DFT results

| Compound | Symmetry | Theory | Result |
|---|---|---|---|
| Na3CmV2O8 | P21/c | r2SCAN | mean Bader charge on sodium atoms 0.89 e; average Bader charge of Cm 2.20 e; mean Bader charge on vanadium atoms 2.24 e; mean Bader charge on oxygen atoms -1.17 e |
| trigonal Ga2VTi3N2 | P3m1 | r2SCAN | mean Bader basin volume V_Bader of Ti 9.6 Å3; mean Bader basin volume V_Bader of V 10.0 Å3; mean Bader basin volume V_Bader of Ga 20.0 Å3; mean Bader basin volume V_Bader of N 10.9 Å3 |